* reaction Ru(EtCp)(dmpd)* → Ru(cyclo[C(CHCH3)CHCHCHCH])(dmpd)* + H* on Ru(0001) precovered with 1.3 dmpd per nm², 1.59 nm² cell, dmpd: 2,4-dimethylpentadienyl: harmonic transition-state theory on optB88-vdW//rev-vdW-DF2 (remark: the same calculation in rev-vdW-DF2 missed its lab check on clean surfaces' barriers; may be too fast, as any rise to the separated fragments isn't counted) log10 of the rate constant of the forward reaction in s⁻¹ at 200 °C 6.4, log10 of the rate constant of the forward reaction in s⁻¹ at 300 °C 7.5, log10 of the rate constant of the forward reaction in s⁻¹ at 400 °C 8.3
* O-transfer step from adsorbed IrO3 to the Ir(211) surface, IrO3* → IrO2* + O*: harmonic transition-state theory on rev-vdW-DF2 (remark: this method missed its lab check on barriers) log10 of the rate constant of the forward reaction in s⁻¹ at 200 °C 9.1, log10 of the rate constant of the forward reaction in s⁻¹ at 300 °C 9.7, log10 of the rate constant of the forward reaction in s⁻¹ at 400 °C 10.2, log10 of the reverse rate constant in s⁻¹ at 300 °C, per site at unit coverages -1.8
* ring opening of adsorbed cyclo[CCCHCHCHCH] to CHCHCHCHCC* on Mo(111): harmonic transition-state theory on r2SCAN+rVV10//rev-vdW-DF2 (remark: the same calculation in rev-vdW-DF2 missed its lab check on barriers) log10 of the rate constant of the forward reaction in s⁻¹ at 200 °C 6.9, log10 of the rate constant of the forward reaction in s⁻¹ at 300 °C 7.9, log10 of the rate constant of the forward reaction in s⁻¹ at 400 °C 8.6, 300 °C reverse rate constant, log10(k/s⁻¹) 4.8
* H-transfer step from adsorbed CH2CCHC to the Rh(111) surface, CH2CCHC* → CHCCHC* + H*: harmonic transition-state theory on rev-vdW-DF2 (remark: this method missed its lab check on barriers) log10 of the rate constant of the forward reaction in s⁻¹ at 200 °C 6.7, log10 of the rate constant of the forward reaction in s⁻¹ at 300 °C 7.8, log10 of the rate constant of the forward reaction in s⁻¹ at 400 °C 8.7, log10 of the reverse rate constant in s⁻¹ at 300 °C, per site at unit coverages 6.7
* reaction TiH(N(CH3)2)2Cl* → Ti(N(CH3)2)2Cl* + H* on Al-terminated Al3Ti(110): harmonic transition-state theory on RPBE//rev-vdW-DF2 log10 of the rate constant of the forward reaction in s⁻¹ at 200 °C 6.7, log10 of the rate constant of the forward reaction in s⁻¹ at 300 °C 8.0, log10 of the rate constant of the forward reaction in s⁻¹ at 400 °C 8.8, log10 of the reverse rate constant in s⁻¹ at 300 °C, per site at unit coverages 8.4
* Ta–ligand bond breaking in Ta(N(CH3)2)4* to form Ta(N(CH3)2)3* and N(CH3)2* on the Al-terminated Al3Ta(110) slab: harmonic transition-state theory on optB88-vdW//rev-vdW-DF2 (remark: the same calculation in rev-vdW-DF2 missed its lab check on barriers; the barrier may be too low, as DFT didn't follow the whole path) log10 of the rate constant of the forward reaction in s⁻¹ at 200 °C 7.6, log10 of the rate constant of the forward reaction in s⁻¹ at 300 °C 8.6, log10 of the rate constant of the forward reaction in s⁻¹ at 400 °C 9.3, log10 of the reverse rate constant in s⁻¹ at 300 °C, per site at unit coverages -1.8
* reaction MoCp2* + H* → Mo(Cp)* + CpH* on Mo/Si-terminated tetragonal MoSi2(110): harmonic transition-state theory on optB88-vdW//rev-vdW-DF2 (remark: the same calculation in rev-vdW-DF2 missed its lab check on barriers; the saddle is only one stage's, and another may be higher; DFT didn't follow the whole path) log10 of the forward rate constant in s⁻¹ at 200 °C, per site at unit coverages -2.2, log10 of the forward rate constant in s⁻¹ at 300 °C, per site at unit coverages 0.5, log10 of the forward rate constant in s⁻¹ at 400 °C, per site at unit coverages 2.4, log10 of the reverse rate constant in s⁻¹ at 300 °C, per site at unit coverages -0.6
* the reaction AlI3* → AlI2* + I* on Al/Sc-terminated Al3Sc(111): harmonic transition-state theory on RPBE//rev-vdW-DF2 log10 of the rate constant of the forward reaction in s⁻¹ at 200 °C 10.9, log10 of the rate constant of the forward reaction in s⁻¹ at 300 °C 11.1, log10 of the rate constant of the forward reaction in s⁻¹ at 400 °C 11.3, log10 of the reverse rate constant in s⁻¹ at 300 °C, per site at unit coverages 10.4, log10 γ at 300 °C, γ = reaction probability per gas-surface collision 0.0